First-principles data

| Formula | Case | Method | Sphere-integrated magnetic moment on the SiF fragment after 121.26 fs [μ_B] |
|---|---|---|---|
| (111)-oriented Si slab with one Si-H bond per top atom, to which 0.9 HF per nm² is then added | recoil ejection of SiF from the surface, kick along the outward normal to the group SiF as a whole, which has 3 Si-Si bonds to the surface and whose Si lies 1.63 Å below the highest atom, 1.15 nm² cell at 0 K, one trajectory after a recoil of 9.024 eV | r2SCAN molecular dynamics | 0.31 |